First-principles data

PBE0-D3(BJ) run on the gas-phase reaction Hf(NMe2)3(NiPr2) → HfH(NMe2)3 + iPrN=CMe2 (remark: not checked against measurements) finished: ΔH_298K for the reaction = 173.2 kJ mol⁻¹, ΔS_rxn at 298 K and 1 bar = 199 J/(mol K)
LAK run on hexagonal Zn5Sr (P6/mmm), at the r2SCAN equilibrium geometry finished: ⟨vF⟩ = 9.23 ×10⁵ m/s
rev-vdW-DF2 run on atomic sulfur incorporated interstitially just below the (0001)-oriented Ru surface, 1.7 S nm⁻², minimum-energy site for 2.15 Å ≤ depth ≤ 4.3 Å (remark: metastable, as a structure with a displaced host atom lies lower) finished: largest host-lattice atomic displacement u_max = 0.33 angstrom, host strain energy E_strain = 3.23 eV
r²SCAN+rVV10 run on substrate-free Hf0.5Zr0.5O2 film with a thickness of 6 cation layers, cut parallel to the (100) plane of the polar Pca21 crystal, polarization along the c axis, alternating Hf/Zr layers, coverage of 1 HCl per 26 Å² on each surface (remark: not checked against measurements; sensitive to the arrangement of H; the k-mesh can miss a band edge) finished: electron affinity from the bulk CBM at the positive polar surface = 3.85 eV, electron affinity χ of the negatively poled surface, referenced to the bulk conduction band minimum = 4.07 eV